Calculated properties

HSE06 predicts that the (0001) surface of Ti4Mo3 in R-3m (12.8 Å film) has a calculated band gap of 0.00 eV.
r2SCAN predicts that selenium replacing oxygen (SeO) (site 2 of 2) in a sheet of Co2TeO3Cl2 (site fraction 1/12) (remark: doubtful) has an electron affinity of 5.76 eV.
rVV10 gives a sheet of ScInSnF6 in P3 (1 layer) (remark: doubtful) an ionization energy of 7.82 eV.
DD-r²SCANH predicts that S substituting for Cl (site 2 of 2) in Na2CaPbCl6 in R3 (1 in 18) (remark: doubtful) has a calculated widest gap near the Fermi level of 3.858 eV.
PET-OMAD-S (machine-learned potential) predicts that the neutral boron interstitial (B_i) in Hf5Ta2C7 in P-1 (28-site supercell, all Δμ = 0 relative to the elemental phases) has a formation energy of 3.13 eV.
optB88-vdW gives the (001) surface of Ag3TeS3 in P21/m (8.1 Å film) a surface energy of 0.49 J/m².
EAM (force field) predicts that MgZr2Pt in P4mm has a shear modulus (Hill average) of 21.55 GPa, a Young's modulus (Hill average) of 60.64 GPa, an elastic constant C11 of 123.1 GPa, an elastic constant C12 of 95.32 GPa, an elastic constant C13 of 108.4 GPa and an elastic constant C33 of 110.4 GPa.
SG4 gives a neutral zinc-site vacancy (VZn) in CaAu6Zn6 in P6/mmm (39 atoms per supercell) a density of states within about 0.4 eV of the Fermi level of 0.334 states/eV per atom.
r2SCAN gives ordered LaNiAs0.5P0.5 in P-6m2 a formation energy of -1.24 eV per atom.
HSE06 gives CuAuIn4 in I422 a volume of 21.2 Å³ per atom.
r2SCAN predicts that phosphorus replacing nitrogen (PN) in FeRhCo2N in P2/m (site fraction 1/6) has a density of states within about 0.4 eV of the Fermi level of 0.662 states/eV per atom, a spin polarisation near the Fermi level of -57.04 %, a net spin moment of the cell of 42.27 μB and a largest spin moment on one atom of 3.218 μB.
LDA predicts that purple plague (AuAl2) in Fm-3m has a density of states within about 0.4 eV of the Fermi level of 0.289 states/eV per atom.
PBEsol predicts that a neutral cobalt-site vacancy (VCo) in TiCrCo2 in P4/mmm (32-site supercell, all Δμ = 0 relative to the elemental phases) has a formation energy of 1.62 eV.
r2SCAN gives a neutral oxygen-site vacancy (VO) in Ba2LaFeO6 in Fm-3m (30 atoms per supercell) (remark: not the ground state) a net spin moment of the cell of 9 μB and a largest spin moment on one atom of 3.114 μB.
PET-MAD-S 1.6 (machine-learned potential) gives a neutral aluminum-site vacancy (VAl) (site 1 of 3) in ordered BaMg0.5Zn1.5Al2 in P-4m2 (30-site supercell, all Δμ = 0 relative to the elemental phases) a formation energy of 1.23 eV.
r2SCAN predicts that bismuth replacing selenium (BiSe) in Ba2Ag2SeTeF2 in P4mm (site fraction 1/4) has a lattice constant a of 4.472 Å, a lattice constant c of 9.693 Å, a mean distance from the doped site to its 4 nearest neighbours of 2.853 Å and a change in volume per atom of 1.884 %.
EAM (force field) predicts that the (11-20) surface of PtPd2Ni4 in R3m (4.0 Å film) has a surface energy of 2.09 J/m².
LDA predicts that a (001) slab of Ba2Sr2Zn (around 13 Å in thickness, indices relative to the ordered structure's axes) has a density of states within about 0.2 eV of the Fermi level of 1.134 states/eV per atom.
r2SCAN gives a neutral nickel-site vacancy (VNi) (site 5 of 7) in PtNi14Cu in Amm2 (48 atoms per supercell) a density of states within about 0.4 eV of the Fermi level of 1.124 states/eV per atom, a spin polarisation near the Fermi level of -71.38 %, a net spin moment of the cell of 30.25 μB and a largest spin moment on one atom of 0.849 μB.
N12 predicts that gold replacing platinum (AuPt) in MoPtNi2 in Pnma (site fraction 1/8) (remark: doubtful: it includes the strain energy of another functional's geometry) has a substitution energy of 1.13 eV.
r²SCAN+SOC predicts that the neutral carbon interstitial (C_i) in SrRhNiGa2 in I-4m2 (25 atoms per supercell) has a density of states within about 0.4 eV of the Fermi level of 0.439 states/eV per atom.
HSE06+BSE gives SiCN2 in Pmn2_1 a refractive index at 589 nm with excitons of 2.334.
r2SCAN predicts that zinc replacing niobium (ZnNb) in WC-type niobium mononitride in P-6m2 (doped with 5.56% zinc) has a density of states within about 0.4 eV of the Fermi level of 0.216 states/eV per atom.
PBEsol gives lanthanum replacing yttrium (LaY) in YRu2GeC in Cmcm (doped with 25% lanthanum) a density of states within about 0.4 eV of the Fermi level of 0.609 states/eV per atom.